Calculated properties

When half-Heusler CuMgSb in F-43m (+3% biaxial strain in (001), no Poisson relaxation) is calculated with DFT-PBEsol, the frequency of the lowest Γ-point optical mode (negative values denote imaginary frequencies) is 143.2 1/cm. We ran SG4 on BaSrAl4O8 in P-31m and found that its frequency of the lowest Γ-point optical mode (negative values denote imaginary frequencies) is 80.58 1/cm. We ran HSE06+D3(BJ) on C6H4N2Se in P2_1/c and found that its frequency of the lowest Γ-point optical mode (negative values denote imaginary frequencies) is 32.29 1/cm. When Ba2InMg6 in P-3m1 is calculated with PET-OMat-S (machine-learned potential), the frequency of the lowest Γ-point optical mode (negative values denote imaginary frequencies) is 59.52 1/cm.